Q: What does GGA-PBE give for Ga2AlAs3 (P3m1)?
A: The volume is 23.7 Å³ per atom.